First-principles data

Calculations on P on Si's site next to Y on Hf's site in HfSiO4 (I41/amd) (charge 0, atom: P with 4 O at 1.53 to 1.55 Å, part of the defect) with r2SCAN yield a ground-state Bader charge of P of 3.75 e.